First-principles data

compound; symmetry; observed; theory; result
BeMg4Se5; I-4; -; DD-r²SCANH; theoretical min. direct gap 4.638 eV
orthorhombic TiSi3C4; Pmm2, orthorhombic; -; r²SCAN+D3(BJ)-ATM; cell volume per atom 10.9 Å3/atom
trigonal Ti3S2Se4; P3m1, trigonal; -; HSE06+D3(BJ); cell volume per atom 19.5 Å3/atom
4H-ZnS; P63mc, hexagonal; band gap 3.85 eV (4H); DD-RSH-CAM; theoretical min. direct gap 3.886 eV